1. Li3LaAs2 (space group P-3m1, trigonal): r²SCAN highest polar longitudinal frequency 412 cm-1
2. BaLa2PdO5 (space group P4/mbm, tetragonal): r²SCAN highest polar longitudinal frequency 660 cm-1